At the WC level, ScAl2N3 (I-4m2) (remark: without LO-TO splitting) shows a highest phonon wavenumber at q = 0 (without LO–TO splitting) of 748 cm-1. According to PBEsol, RbAgHfF6 (P312) (remark: without LO-TO splitting) has a highest phonon wavenumber at q = 0 (without LO–TO splitting) of 566 cm-1. At the PBEsol level, Cd3AsBr2Cl (Pm) (remark: without LO-TO splitting) shows a highest phonon wavenumber at q = 0 (without LO–TO splitting) of 246 cm-1. At the r²SCAN level, CaCl2-type GeO2 (at 4.5 GPa) (remark: without LO-TO splitting) shows a highest phonon wavenumber at q = 0 (without LO–TO splitting) of 878 cm-1. In experiments on GeO2 (rutile, P42/mnm) at ambient pressure, the highest zone-centre phonon is 870 cm⁻¹ (B2g Raman).